First-principles data

According to PBEsol, Al2CuNi (Imm2) (+1% uniaxial strain along [001]) (remark: doubtful) has an applied uniaxial stress (σ > 0 for tension) of 1.191 GPa.